First-principles data

zinc(II) oxide (ZnO) (space group P6<sub>3</sub>/mmc, #194); DFT (r2SCAN); formation energy per atom -1.49 eV atom⁻¹ [lab value: ZnO (P63mc): formation enthalpy -84.4 kcal/mol (298 K)]
Pr3Lu3CrSbTe (space group P-6), double counting: fixed, bands: r2scan, kelvin: 600; r2SCAN+DMFT at 600 K with a fixed double counting (remark: 4f levels left out); magnetic-ion share of the DMFT DOS at the gap edge where that share is smaller (0 if gapless or if a wide band sets the gap) 0.00 %
RhZrSbSe<sub>5</sub> (space group Pnma, #62); r2SCAN+rVV10; density 5.98 g/cm³; E<sub>hull</sub> (compound itself excluded from the hull) 41 meV atom⁻¹; atomization energy per atom 4.36 eV atom⁻¹
CoFe3Rh2O9 (space group P63/mcm); r2SCAN+U (remark: the magnetic order is undecided); highest magnetic moment on any atom 3.78 μB; μ<sub>0M</sub> 0.22 T; absolute spin polarisation at the Fermi level 76 %
Al<sub>4</sub>TaNb<sub>3</sub>O<sub>16</sub> (space group P2, #3); DFT (r2SCAN); incompressibility 222 GPa
ScAl<sub>3</sub>B<sub>4</sub>O<sub>12</sub> (space group C2, #5); DFT (r2SCAN); formation energy per atom -2.97 eV atom⁻¹
AlCrO<sub>3</sub> (space group R-3, #148); r2SCAN+U; magnetic moment 0.00 Bohr magnetons per atom
PbGe2O6 (space group P321), (02-21) surface; DFT (r2SCAN) (remark: may be polar); E<sub>surf</sub> 1.31 J/m^2
NaCdBi (space group F-43m, #216); r2SCAN+rVV10; formation energy per atom -0.28 eV atom⁻¹
mackinawite (ferrous sulfide) (space group P4/nmm, #129); BEEF-vdW; theoretical VBM–CBM gap 0.00 eV [lab value: FeS (P-62c): band gap 0.1 eV (p-type)]
BiNi<sub>2</sub>TiO<sub>6</sub> (space group R-3, #148); r2SCAN+U+rVV10; theoretical VBM–CBM gap 1.53 eV
CaSnN2 (space group No. 166); r2SCAN+rVV10; average volume per atom 13.0 Å³ per atom